Relaxed structures from a DFT study of Zn substituting for Al at the Σ5 (310)[001] symmetric tilt grain boundary in L12 Al3Sc

They can include metastable forms and reference structures, such as a clean host or a free molecule. Learned potentials proposed many of the starting structures, and made any amorphous part.

A periodic cell (Al131Sc44Zn), relaxed in r2SCAN with the first 24 atoms held:
176
Lattice="8.1732 0 0 4.0866 12.923 0 0 0 29.1493" pbc="T T T"
Al 3.065 8.679 0.652
Al 7.152 8.679 0.652
Al 3.065 2.18 0.864
Al 7.152 2.18 0.864
Al 1.022 0.281 1.239
Al 5.108 0.281 1.239
Al 5.108 6.674 1.205
Al 9.195 6.674 1.205
Al 3.065 4.714 1.862
Al 7.152 4.714 1.862
Sc 7.152 11.267 1.947
Sc 11.238 11.267 1.947
Al 3.065 8.885 27.265
Al 7.152 8.885 27.265
Al 3.065 2.257 27.366
Al 7.152 2.257 27.366
Sc 5.108 10.694 28.375
Sc 9.195 10.694 28.375
Al 7.152 12.734 28.604
Al 11.238 12.734 28.604
Sc 5.108 3.984 28.725
Sc 9.195 3.984 28.725
Al 3.065 6.12 28.768
Al 7.152 6.12 28.768
Al 5.108 9.312 2.433
Al 9.195 9.312 2.433
Al 1.022 2.919 2.505
Al 5.109 2.919 2.505
Sc 3.065 7.357 3.219
Sc 7.152 7.357 3.218
Al 3.065 0.921 3.257
Al 7.152 0.921 3.257
Al 5.108 5.429 3.854
Al 9.194 5.429 3.854
Al 5.107 11.908 3.852
Al 9.194 11.907 3.853
Sc 3.066 3.518 4.54
Sc 7.152 3.518 4.54
Al 7.151 9.949 4.491
Al 11.237 9.949 4.491
Al 1.022 1.564 5.157
Al 5.108 1.564 5.156
Al 5.108 8.014 5.15
Al 9.194 8.014 5.15
Al 3.064 6.081 5.817
Al 7.15 6.081 5.817
Sc 7.15 12.543 5.792
Sc 11.237 12.543 5.792
Al 5.107 10.596 6.439
Al 9.194 10.596 6.439
Al 5.107 4.15 6.473
Al 9.194 4.149 6.473
Al 3.064 2.201 7.114
Al 7.15 2.201 7.114
Sc 3.063 8.654 7.111
Sc 7.15 8.654 7.111
Al 1.02 0.267 7.737
Al 5.106 0.264 7.739
Al 5.106 6.719 7.748
Al 9.193 6.719 7.748
Sc 3.062 4.782 8.425
Sc 7.149 4.782 8.425
Al 7.15 11.242 8.373
Al 11.235 11.242 8.374
Al 5.106 9.287 9.05
Al 9.192 9.288 9.05
Al 1.019 2.842 9.071
Al 5.105 2.842 9.073
Sc 3.062 0.887 9.681
Sc 7.15 0.887 9.681
Al 3.062 7.355 9.748
Al 7.15 7.354 9.748
Al 5.106 11.893 10.308
Al 9.192 11.892 10.312
Al 5.105 5.461 10.368
Al 9.191 5.46 10.369
Sc 7.15 9.952 10.917
Sc 11.234 9.952 10.918
Al 3.062 3.433 11.019
Al 7.149 3.433 11.019
Al 1.02 1.511 11.657
Al 5.107 1.51 11.658
Al 5.106 8.054 11.764
Al 9.192 8.061 11.774
Al 7.153 12.469 12.326
Al 11.232 12.469 12.327
Sc 3.063 6.016 12.374
Sc 7.15 6.017 12.373
Al 5.106 4.029 12.691
Al 9.193 4.028 12.691
Al 5.106 10.661 12.792
Al 9.192 10.658 12.815
Sc 3.066 2.217 13.804
Sc 7.146 2.217 13.804
Al 1.02 0.18 14.036
Al 5.106 0.166 14.047
Sc 3.074 8.939 14.147
Sc 7.139 8.938 14.147
Al 5.108 6.802 14.196
Al 9.195 6.809 14.196
Al 5.109 4.251 15.225
Al 9.196 4.252 15.224
Al 5.106 10.738 15.44
Zn 9.192 10.718 15.422
Al 3.064 6.261 15.78
Al 7.153 6.26 15.78
Al 7.157 12.635 15.822
Al 11.231 12.635 15.821
Al 5.109 8.218 16.435
Al 9.197 8.236 16.42
Sc 1.021 1.665 16.519
Sc 5.108 1.669 16.517
Al 3.064 3.618 17.003
Al 7.153 3.618 17.003
Al 7.155 10.022 17.068
Al 11.232 10.022 17.067
Sc 5.108 5.576 17.788
Sc 9.195 5.576 17.787
Al 5.107 12.011 17.828
Al 9.193 12.002 17.798
Al 3.067 1.022 18.421
Al 7.15 1.022 18.421
Al 3.064 7.508 18.414
Al 7.152 7.508 18.414
Al 1.022 2.981 19.059
Al 5.109 2.981 19.061
Sc 5.107 9.415 19.11
Sc 9.194 9.413 19.109
Al 3.064 4.916 19.719
Al 7.151 4.916 19.719
Al 7.152 11.364 19.718
Al 11.234 11.364 19.718
Sc 1.022 0.385 20.36
Sc 5.109 0.383 20.357
Al 5.108 6.848 20.386
Al 9.194 6.848 20.384
Al 3.065 2.33 21.006
Al 7.15 2.33 21.006
Al 3.065 8.78 21.04
Al 7.151 8.78 21.04
Sc 5.108 4.272 21.679
Sc 9.195 4.271 21.679
Al 5.108 10.723 21.681
Al 9.195 10.724 21.679
Al 3.065 6.207 22.314
Al 7.151 6.207 22.314
Al 7.152 12.658 22.304
Al 11.238 12.658 22.304
Al 1.021 1.682 22.941
Al 5.108 1.682 22.94
Sc 5.109 8.142 22.994
Sc 9.195 8.142 22.993
Al 3.065 3.632 23.615
Al 7.152 3.632 23.615
Al 7.152 10.081 23.639
Al 11.239 10.081 23.639
Sc 5.109 12.033 24.247
Sc 9.195 12.033 24.247
Al 5.108 5.567 24.315
Al 9.195 5.567 24.315
Al 3.066 1.026 24.875
Al 7.152 1.026 24.875
Al 3.066 7.461 24.937
Al 7.153 7.461 24.937
Sc 1.022 2.967 25.484
Sc 5.108 2.967 25.484
Al 5.108 9.486 25.588
Al 9.195 9.486 25.588
Al 7.151 11.403 26.225
Al 11.237 11.403 26.225
Al 3.065 4.862 26.338
Al 7.152 4.862 26.338
Al 1.021 0.446 26.895
Al 5.108 0.446 26.895
Sc 5.108 6.899 26.941
Sc 9.195 6.899 26.94

A periodic cell (Al131Sc44Zn), relaxed in r2SCAN with the first 24 atoms held:
176
Lattice="8.1732 0 0 4.0866 12.923 0 0 0 29.1493" pbc="T T T"
Al 3.065 8.679 0.652
Al 7.152 8.679 0.652
Al 3.065 2.18 0.864
Al 7.152 2.18 0.864
Al 1.022 0.281 1.239
Al 5.108 0.281 1.239
Al 5.108 6.674 1.205
Al 9.195 6.674 1.205
Al 3.065 4.714 1.862
Al 7.152 4.714 1.862
Sc 7.152 11.267 1.947
Sc 11.238 11.267 1.947
Al 3.065 8.885 27.265
Al 7.152 8.885 27.265
Al 3.065 2.257 27.366
Al 7.152 2.257 27.366
Sc 5.108 10.694 28.375
Sc 9.195 10.694 28.375
Al 7.152 12.734 28.604
Al 11.238 12.734 28.604
Sc 5.108 3.984 28.725
Sc 9.195 3.984 28.725
Al 3.065 6.12 28.768
Al 7.152 6.12 28.768
Al 5.108 9.311 2.434
Al 9.195 9.311 2.434
Al 1.022 2.918 2.505
Al 5.109 2.918 2.505
Sc 3.065 7.356 3.219
Sc 7.152 7.356 3.219
Al 3.065 0.919 3.257
Al 7.152 0.919 3.257
Al 5.108 5.428 3.854
Al 9.195 5.428 3.855
Al 5.107 11.904 3.853
Al 9.194 11.905 3.853
Sc 3.065 3.516 4.539
Sc 7.152 3.516 4.539
Al 7.151 9.945 4.492
Al 11.238 9.945 4.492
Al 1.022 1.561 5.155
Al 5.108 1.561 5.155
Al 5.108 8.011 5.153
Al 9.195 8.011 5.153
Al 3.065 6.078 5.819
Al 7.151 6.078 5.819
Sc 7.15 12.539 5.791
Sc 11.237 12.539 5.791
Al 5.108 10.59 6.44
Al 9.194 10.59 6.441
Al 5.108 4.147 6.473
Al 9.194 4.147 6.473
Al 3.064 2.198 7.111
Al 7.151 2.198 7.111
Sc 3.064 8.648 7.117
Sc 7.15 8.648 7.117
Al 1.02 0.261 7.735
Al 5.107 0.261 7.734
Al 5.107 6.714 7.754
Al 9.193 6.713 7.753
Sc 3.064 4.779 8.425
Sc 7.148 4.779 8.425
Al 7.151 11.235 8.373
Al 11.235 11.235 8.373
Al 1.019 2.84 9.071
Al 5.106 2.839 9.067
Al 5.106 9.279 9.055
Al 9.193 9.28 9.056
Sc 3.064 0.882 9.673
Sc 7.148 0.882 9.673
Al 3.057 7.345 9.764
Al 7.155 7.345 9.764
Al 5.106 11.887 10.303
Al 9.193 11.888 10.306
Al 5.105 5.463 10.379
Al 9.192 5.457 10.375
Sc 7.149 9.947 10.92
Sc 11.236 9.946 10.92
Al 3.067 3.429 11.012
Al 7.145 3.429 11.012
Al 1.02 1.502 11.645
Al 5.107 1.509 11.65
Al 5.106 8.045 11.778
Al 9.192 8.047 11.803
Al 7.149 12.471 12.324
Al 11.236 12.47 12.324
Sc 3.046 6.006 12.405
Sc 7.167 6.005 12.405
Al 5.106 4.027 12.684
Al 9.193 3.999 12.669
Al 5.106 10.663 12.795
Al 9.192 10.663 12.792
Sc 3.066 2.224 13.796
Sc 7.146 2.224 13.796
Al 1.02 0.188 14.03
Al 5.106 0.184 14.032
Al 5.108 6.809 14.204
Zn 9.195 6.829 14.226
Sc 3.064 8.947 14.151
Sc 7.151 8.946 14.151
Al 5.109 4.259 15.211
Al 9.196 4.291 15.189
Al 5.107 10.745 15.443
Al 9.193 10.736 15.44
Al 3.042 6.263 15.75
Al 7.176 6.263 15.75
Al 7.152 12.653 15.816
Al 11.237 12.652 15.816
Al 5.109 8.218 16.438
Al 9.196 8.213 16.421
Sc 1.021 1.678 16.506
Sc 5.108 1.676 16.514
Al 3.06 3.633 16.984
Al 7.156 3.634 16.985
Al 7.152 10.014 17.076
Al 11.235 10.014 17.075
Sc 5.108 5.58 17.776
Sc 9.195 5.577 17.788
Al 5.108 12.022 17.825
Al 9.194 12.019 17.823
Al 3.064 1.032 18.418
Al 7.153 1.032 18.418
Al 3.063 7.505 18.41
Al 7.154 7.505 18.41
Al 1.022 2.987 19.055
Al 5.109 2.99 19.055
Sc 5.107 9.421 19.108
Sc 9.194 9.419 19.106
Al 3.066 4.92 19.713
Al 7.15 4.921 19.713
Al 7.151 11.371 19.723
Al 11.237 11.371 19.723
Sc 1.023 0.391 20.358
Sc 5.109 0.392 20.357
Al 5.109 6.851 20.38
Al 9.195 6.851 20.383
Al 3.064 2.337 21.004
Al 7.151 2.337 21.004
Al 3.065 8.783 21.039
Al 7.152 8.783 21.039
Sc 5.108 4.276 21.677
Sc 9.195 4.276 21.677
Al 5.108 10.728 21.679
Al 9.195 10.729 21.678
Al 3.065 6.21 22.312
Al 7.152 6.21 22.312
Al 7.152 12.663 22.303
Al 11.239 12.663 22.303
Al 1.022 1.687 22.94
Al 5.108 1.687 22.94
Sc 5.109 8.145 22.991
Sc 9.196 8.146 22.992
Al 3.065 3.636 23.614
Al 7.152 3.636 23.614
Al 7.152 10.084 23.638
Al 11.239 10.084 23.638
Sc 5.109 12.036 24.247
Sc 9.196 12.036 24.246
Al 5.108 5.57 24.313
Al 9.195 5.57 24.314
Al 3.066 1.029 24.875
Al 7.152 1.029 24.875
Al 3.067 7.463 24.935
Al 7.153 7.463 24.935
Sc 1.022 2.969 25.483
Sc 5.108 2.969 25.483
Al 5.108 9.488 25.587
Al 9.195 9.488 25.588
Al 7.151 11.404 26.224
Al 11.238 11.404 26.224
Al 3.065 4.863 26.338
Al 7.152 4.863 26.338
Al 1.021 0.447 26.895
Al 5.108 0.448 26.895
Sc 5.108 6.901 26.94
Sc 9.195 6.901 26.94

A periodic cell (Al131Sc44Zn), relaxed in r2SCAN with the first 24 atoms held:
176
Lattice="8.1732 0 0 4.0866 12.923 0 0 0 29.1493" pbc="T T T"
Al 3.065 8.679 0.652
Al 7.152 8.679 0.652
Al 3.065 2.18 0.864
Al 7.152 2.18 0.864
Al 1.022 0.281 1.239
Al 5.108 0.281 1.239
Al 5.108 6.674 1.205
Al 9.195 6.674 1.205
Al 3.065 4.714 1.862
Al 7.152 4.714 1.862
Sc 7.152 11.267 1.947
Sc 11.238 11.267 1.947
Al 3.065 8.885 27.265
Al 7.152 8.885 27.265
Al 3.065 2.257 27.366
Al 7.152 2.257 27.366
Sc 5.108 10.694 28.375
Sc 9.195 10.694 28.375
Al 7.152 12.734 28.604
Al 11.238 12.734 28.604
Sc 5.108 3.984 28.725
Sc 9.195 3.984 28.725
Al 3.065 6.12 28.768
Al 7.152 6.12 28.768
Al 5.108 9.311 2.434
Al 9.195 9.311 2.434
Al 1.022 2.919 2.505
Al 5.109 2.919 2.504
Sc 3.065 7.356 3.22
Sc 7.152 7.356 3.219
Al 3.065 0.92 3.257
Al 7.152 0.92 3.256
Al 5.108 5.429 3.855
Al 9.195 5.428 3.854
Al 5.107 11.905 3.853
Al 9.194 11.905 3.852
Sc 3.066 3.517 4.539
Sc 7.152 3.517 4.539
Al 7.151 9.946 4.492
Al 11.237 9.946 4.492
Al 1.022 1.562 5.156
Al 5.108 1.562 5.154
Al 5.108 8.012 5.153
Al 9.195 8.011 5.154
Al 3.064 6.078 5.821
Al 7.151 6.078 5.821
Sc 7.151 12.54 5.79
Sc 11.237 12.54 5.79
Al 5.108 10.592 6.439
Al 9.194 10.592 6.44
Al 5.108 4.147 6.476
Al 9.194 4.148 6.473
Al 3.065 2.2 7.111
Al 7.149 2.2 7.111
Sc 3.064 8.649 7.117
Sc 7.15 8.649 7.117
Al 1.02 0.264 7.733
Al 5.106 0.265 7.735
Al 5.107 6.714 7.756
Al 9.194 6.713 7.76
Sc 3.063 4.778 8.427
Sc 7.149 4.779 8.427
Al 7.148 11.239 8.373
Al 11.238 11.239 8.373
Al 1.019 2.835 9.054
Al 5.106 2.845 9.082
Al 5.106 9.283 9.053
Al 9.193 9.285 9.051
Sc 3.062 0.887 9.675
Sc 7.15 0.887 9.675
Al 3.058 7.344 9.762
Al 7.155 7.344 9.762
Al 5.106 11.898 10.309
Al 9.192 11.893 10.305
Al 9.192 5.437 10.394
Al 5.105 5.458 10.378
Sc 7.149 9.951 10.916
Sc 11.236 9.951 10.916
Al 3.038 3.433 11.03
Al 7.173 3.433 11.03
Al 5.107 1.512 11.649
Al 1.02 1.53 11.653
Al 5.106 8.049 11.77
Al 9.193 8.045 11.769
Al 7.149 12.475 12.322
Al 11.236 12.475 12.322
Sc 3.056 6 12.4
Sc 7.156 5.999 12.401
Al 5.106 4.017 12.676
Zn 9.193 4.011 12.654
Al 5.106 10.664 12.791
Al 9.192 10.66 12.792
Sc 3.063 2.224 13.799
Sc 7.149 2.224 13.799
Al 1.02 0.19 14.025
Al 5.106 0.187 14.029
Al 5.108 6.816 14.197
Al 9.194 6.835 14.206
Sc 3.067 8.947 14.153
Sc 7.146 8.948 14.153
Al 9.194 4.27 15.133
Al 5.11 4.261 15.205
Al 5.106 10.745 15.441
Al 9.193 10.745 15.44
Al 3.064 6.252 15.773
Al 7.153 6.252 15.773
Al 7.151 12.656 15.814
Al 11.239 12.656 15.814
Al 5.11 8.217 16.439
Al 9.196 8.221 16.445
Sc 1.021 1.682 16.501
Sc 5.108 1.676 16.511
Al 3.057 3.631 16.975
Al 7.159 3.631 16.976
Al 7.15 10.017 17.078
Al 11.237 10.017 17.078
Sc 5.108 5.573 17.786
Sc 9.195 5.573 17.78
Al 5.107 12.02 17.822
Al 9.194 12.018 17.824
Al 3.064 1.03 18.416
Al 7.153 1.03 18.416
Al 3.064 7.5 18.423
Al 7.152 7.5 18.423
Al 1.022 2.986 19.051
Al 5.109 2.985 19.054
Sc 5.107 9.416 19.108
Sc 9.194 9.417 19.11
Al 3.063 4.916 19.715
Al 7.152 4.916 19.715
Al 7.15 11.369 19.723
Al 11.237 11.369 19.722
Sc 1.022 0.389 20.358
Sc 5.109 0.389 20.357
Al 5.108 6.848 20.385
Al 9.195 6.847 20.383
Al 3.064 2.333 21.004
Al 7.151 2.334 21.004
Al 3.065 8.78 21.042
Al 7.152 8.78 21.041
Sc 5.108 4.273 21.677
Sc 9.195 4.273 21.678
Al 5.108 10.726 21.68
Al 9.195 10.726 21.68
Al 3.065 6.208 22.313
Al 7.152 6.208 22.313
Al 7.152 12.661 22.304
Al 11.239 12.661 22.304
Al 1.022 1.685 22.94
Al 5.108 1.684 22.94
Sc 5.109 8.143 22.993
Sc 9.195 8.143 22.993
Al 3.065 3.634 23.615
Al 7.152 3.634 23.615
Al 7.153 10.082 23.639
Al 11.239 10.082 23.639
Sc 5.109 12.034 24.247
Sc 9.195 12.034 24.247
Al 5.108 5.568 24.314
Al 9.195 5.568 24.314
Al 3.066 1.028 24.875
Al 7.152 1.028 24.875
Al 3.067 7.461 24.936
Al 7.153 7.461 24.936
Sc 1.022 2.968 25.484
Sc 5.108 2.968 25.484
Al 5.108 9.487 25.588
Al 9.195 9.487 25.588
Al 7.151 11.403 26.225
Al 11.238 11.403 26.225
Al 3.066 4.862 26.338
Al 7.152 4.862 26.338
Al 1.021 0.446 26.895
Al 5.108 0.447 26.895
Sc 5.108 6.9 26.94
Sc 9.195 6.9 26.94

A periodic cell (Al131Sc44Zn), relaxed in r2SCAN with the first 24 atoms held:
176
Lattice="8.1732 0 0 4.0866 12.923 0 0 0 29.1493" pbc="T T T"
Al 3.065 8.679 0.652
Al 7.152 8.679 0.652
Al 3.065 2.18 0.864
Al 7.152 2.18 0.864
Al 1.022 0.281 1.239
Al 5.108 0.281 1.239
Al 5.108 6.674 1.205
Al 9.195 6.674 1.205
Al 3.065 4.714 1.862
Al 7.152 4.714 1.862
Sc 7.152 11.267 1.947
Sc 11.238 11.267 1.947
Al 3.065 8.885 27.265
Al 7.152 8.885 27.265
Al 3.065 2.257 27.366
Al 7.152 2.257 27.366
Sc 5.108 10.694 28.375
Sc 9.195 10.694 28.375
Al 7.152 12.734 28.604
Al 11.238 12.734 28.604
Sc 5.108 3.984 28.725
Sc 9.195 3.984 28.725
Al 3.065 6.12 28.768
Al 7.152 6.12 28.768
Al 5.108 9.311 2.433
Al 9.195 9.311 2.433
Al 1.022 2.918 2.505
Al 5.109 2.918 2.505
Sc 3.065 7.356 3.219
Sc 7.152 7.356 3.219
Al 3.066 0.921 3.257
Al 7.152 0.92 3.257
Al 5.108 5.428 3.854
Al 9.195 5.428 3.854
Al 5.108 11.907 3.853
Al 9.194 11.907 3.853
Sc 3.066 3.516 4.542
Sc 7.152 3.516 4.541
Al 7.15 9.948 4.491
Al 11.238 9.948 4.491
Al 1.022 1.563 5.158
Al 5.108 1.563 5.159
Al 5.108 8.012 5.15
Al 9.195 8.012 5.15
Al 3.064 6.078 5.819
Al 7.151 6.078 5.819
Sc 7.151 12.542 5.791
Sc 11.237 12.542 5.791
Al 5.108 10.594 6.439
Al 9.195 10.595 6.438
Al 5.108 4.146 6.476
Al 9.194 4.146 6.476
Al 3.064 2.198 7.117
Al 7.152 2.198 7.117
Sc 3.063 8.652 7.111
Sc 7.151 8.652 7.111
Al 1.02 0.265 7.739
Al 5.107 0.265 7.74
Al 5.107 6.716 7.75
Al 9.194 6.716 7.749
Sc 3.063 4.778 8.428
Sc 7.15 4.778 8.428
Al 7.15 11.241 8.373
Al 11.236 11.241 8.372
Al 5.106 9.287 9.046
Al 9.193 9.288 9.047
Al 1.02 2.835 9.079
Al 5.106 2.837 9.074
Sc 3.062 0.882 9.687
Sc 7.151 0.882 9.688
Al 3.064 7.352 9.75
Al 7.149 7.352 9.75
Al 5.106 11.889 10.304
Al 9.193 11.894 10.314
Al 5.105 5.457 10.37
Al 9.192 5.458 10.37
Sc 7.151 9.952 10.911
Sc 11.235 9.952 10.911
Al 3.062 3.426 11.024
Al 7.15 3.426 11.024
Al 1.021 1.481 11.688
Al 5.107 1.51 11.659
Al 5.106 8.059 11.768
Al 9.193 8.056 11.765
Sc 3.062 6.013 12.376
Sc 7.152 6.012 12.376
Al 7.13 12.463 12.352
Al 11.256 12.462 12.352
Al 5.107 4.027 12.69
Al 9.193 4.016 12.688
Al 5.106 10.66 12.783
Al 9.193 10.663 12.789
Sc 3.061 2.223 13.807
Sc 7.152 2.223 13.807
Zn 1.021 0.187 14.037
Al 5.106 0.192 14.022
Sc 3.067 8.947 14.149
Sc 7.147 8.947 14.149
Al 5.108 6.808 14.192
Al 9.195 6.812 14.194
Al 5.11 4.255 15.221
Al 9.197 4.261 15.219
Al 5.106 10.769 15.425
Al 9.193 10.753 15.437
Al 3.066 6.258 15.777
Al 7.152 6.258 15.777
Al 7.132 12.661 15.772
Al 11.259 12.661 15.772
Al 5.109 8.227 16.429
Al 9.196 8.222 16.431
Sc 1.022 1.674 16.509
Sc 5.109 1.664 16.509
Al 3.066 3.62 17
Al 7.152 3.62 17
Al 7.147 10.021 17.07
Al 11.241 10.021 17.07
Sc 5.108 5.577 17.787
Sc 9.195 5.578 17.787
Al 5.107 12.017 17.822
Al 9.195 12.016 17.82
Al 3.063 1.025 18.414
Al 7.155 1.025 18.414
Al 3.066 7.505 18.42
Al 7.151 7.505 18.419
Al 1.023 2.982 19.055
Al 5.109 2.982 19.056
Sc 5.107 9.416 19.108
Sc 9.194 9.419 19.103
Al 3.065 4.917 19.717
Al 7.151 4.917 19.717
Al 7.15 11.367 19.722
Al 11.238 11.367 19.723
Sc 1.023 0.387 20.358
Sc 5.109 0.387 20.355
Al 5.108 6.849 20.384
Al 9.195 6.85 20.384
Al 3.065 2.332 21.004
Al 7.151 2.332 21.004
Al 3.064 8.781 21.04
Al 7.152 8.781 21.04
Sc 5.108 4.273 21.678
Sc 9.195 4.273 21.677
Al 5.108 10.726 21.68
Al 9.195 10.726 21.679
Al 3.065 6.208 22.313
Al 7.152 6.208 22.313
Al 7.152 12.66 22.303
Al 11.238 12.66 22.303
Al 1.022 1.683 22.94
Al 5.108 1.683 22.939
Sc 5.109 8.143 22.993
Sc 9.196 8.143 22.993
Al 3.065 3.633 23.614
Al 7.152 3.633 23.614
Al 7.153 10.082 23.639
Al 11.239 10.082 23.639
Sc 5.109 12.034 24.246
Sc 9.195 12.034 24.247
Al 5.108 5.568 24.314
Al 9.195 5.567 24.314
Al 3.066 1.027 24.875
Al 7.152 1.027 24.875
Al 3.067 7.462 24.936
Al 7.153 7.462 24.936
Sc 1.022 2.967 25.483
Sc 5.108 2.968 25.483
Al 5.108 9.487 25.588
Al 9.195 9.487 25.588
Al 7.151 11.403 26.225
Al 11.238 11.403 26.225
Al 3.065 4.862 26.338
Al 7.152 4.862 26.338
Al 1.022 0.446 26.895
Al 5.108 0.447 26.895
Sc 5.108 6.9 26.94
Sc 9.195 6.9 26.94

A periodic cell (Al131Sc44Zn), relaxed in r2SCAN with the first 24 atoms held:
176
Lattice="8.1732 0 0 4.0866 12.923 0 0 0 29.1493" pbc="T T T"
Al 3.065 8.679 0.652
Al 7.152 8.679 0.652
Al 3.065 2.18 0.864
Al 7.152 2.18 0.864
Al 1.022 0.281 1.239
Al 5.108 0.281 1.239
Al 5.108 6.674 1.205
Al 9.195 6.674 1.205
Al 3.065 4.714 1.862
Al 7.152 4.714 1.862
Sc 7.152 11.267 1.947
Sc 11.238 11.267 1.947
Al 3.065 8.885 27.265
Al 7.152 8.885 27.265
Al 3.065 2.257 27.366
Al 7.152 2.257 27.366
Sc 5.108 10.694 28.375
Sc 9.195 10.694 28.375
Al 7.152 12.734 28.604
Al 11.238 12.734 28.604
Sc 5.108 3.984 28.725
Sc 9.195 3.984 28.725
Al 3.065 6.12 28.768
Al 7.152 6.12 28.768
Al 5.108 9.312 2.433
Al 9.195 9.312 2.434
Al 1.022 2.92 2.505
Al 5.109 2.92 2.505
Sc 3.065 7.358 3.219
Sc 7.152 7.358 3.218
Al 3.065 0.922 3.257
Al 7.152 0.922 3.257
Al 5.108 5.43 3.854
Al 9.195 5.43 3.854
Al 5.107 11.909 3.853
Al 9.194 11.909 3.853
Sc 3.065 3.519 4.54
Sc 7.152 3.519 4.54
Al 7.151 9.95 4.491
Al 11.237 9.95 4.491
Al 1.022 1.566 5.157
Al 5.108 1.566 5.156
Al 5.108 8.015 5.15
Al 9.195 8.015 5.15
Al 3.064 6.082 5.818
Al 7.151 6.082 5.818
Sc 7.15 12.545 5.791
Sc 11.237 12.545 5.791
Al 5.107 10.598 6.439
Al 9.194 10.598 6.439
Al 5.108 4.151 6.475
Al 9.194 4.152 6.475
Al 3.065 2.204 7.115
Al 7.149 2.204 7.115
Sc 3.063 8.657 7.111
Sc 7.15 8.657 7.111
Al 1.02 0.269 7.738
Al 5.106 0.27 7.738
Al 5.107 6.72 7.747
Al 9.193 6.719 7.751
Sc 3.062 4.783 8.429
Sc 7.15 4.783 8.429
Al 7.149 11.246 8.373
Al 11.237 11.246 8.373
Al 5.106 9.292 9.047
Al 9.193 9.292 9.047
Al 1.019 2.844 9.07
Al 5.106 2.847 9.078
Sc 3.062 0.894 9.681
Sc 7.149 0.894 9.681
Al 3.06 7.357 9.743
Al 7.152 7.357 9.744
Al 5.106 11.9 10.31
Al 9.192 11.897 10.306
Al 9.192 5.449 10.381
Al 5.105 5.463 10.364
Sc 7.15 9.952 10.914
Sc 11.235 9.952 10.914
Al 3.044 3.44 11.035
Al 7.168 3.44 11.035
Al 1.02 1.531 11.66
Al 5.107 1.519 11.657
Al 5.106 8.062 11.765
Al 9.192 8.055 11.777
Al 7.149 12.473 12.322
Al 11.235 12.473 12.323
Sc 3.07 6.029 12.356
Sc 7.143 6.029 12.356
Al 5.106 4.038 12.693
Al 9.193 4.052 12.775
Al 5.106 10.659 12.793
Al 9.192 10.661 12.793
Sc 3.07 2.217 13.807
Sc 7.142 2.217 13.808
Al 1.019 0.179 14.027
Al 5.106 0.177 14.032
Sc 3.056 8.923 14.15
Sc 7.158 8.924 14.149
Al 9.194 6.737 14.208
Al 5.108 6.789 14.193
Al 5.109 4.237 15.229
Zn 9.196 4.236 15.263
Al 5.106 10.73 15.439
Al 9.193 10.731 15.44
Al 3.068 6.232 15.78
Al 7.15 6.231 15.78
Al 7.15 12.646 15.818
Al 11.239 12.646 15.819
Al 5.11 8.202 16.433
Al 9.196 8.2 16.427
Sc 1.02 1.662 16.502
Sc 5.108 1.663 16.516
Al 3.053 3.618 16.985
Al 7.164 3.619 16.985
Al 7.151 10.003 17.074
Al 11.236 10.003 17.073
Sc 5.108 5.566 17.79
Sc 9.195 5.569 17.787
Al 5.107 12.01 17.822
Al 9.194 12.007 17.824
Al 3.063 1.022 18.418
Al 7.154 1.022 18.418
Al 3.064 7.492 18.421
Al 7.152 7.492 18.421
Al 1.022 2.978 19.053
Al 5.109 2.978 19.055
Sc 5.107 9.408 19.105
Sc 9.194 9.407 19.106
Al 3.063 4.908 19.715
Al 7.153 4.908 19.715
Al 7.151 11.36 19.723
Al 11.237 11.36 19.723
Sc 1.023 0.381 20.359
Sc 5.109 0.382 20.357
Al 5.108 6.842 20.385
Al 9.195 6.841 20.384
Al 3.063 2.327 21.006
Al 7.152 2.327 21.006
Al 3.065 8.775 21.041
Al 7.152 8.775 21.041
Sc 5.108 4.267 21.676
Sc 9.195 4.267 21.679
Al 5.109 10.72 21.679
Al 9.195 10.72 21.679
Al 3.065 6.203 22.314
Al 7.152 6.203 22.314
Al 7.152 12.655 22.303
Al 11.238 12.655 22.303
Al 1.022 1.679 22.941
Al 5.108 1.68 22.94
Sc 5.109 8.139 22.994
Sc 9.196 8.139 22.993
Al 3.066 3.63 23.615
Al 7.152 3.63 23.615
Al 7.153 10.078 23.639
Al 11.239 10.078 23.639
Sc 5.109 12.03 24.246
Sc 9.196 12.031 24.246
Al 5.108 5.564 24.314
Al 9.195 5.565 24.315
Al 3.066 1.024 24.875
Al 7.152 1.024 24.875
Al 3.067 7.458 24.936
Al 7.153 7.458 24.936
Sc 1.022 2.966 25.484
Sc 5.108 2.965 25.483
Al 5.108 9.484 25.588
Al 9.195 9.484 25.588
Al 7.151 11.402 26.225
Al 11.238 11.402 26.225
Al 3.066 4.861 26.338
Al 7.152 4.861 26.338
Al 1.022 0.445 26.895
Al 5.108 0.445 26.895
Sc 5.108 6.899 26.94
Sc 9.195 6.899 26.941
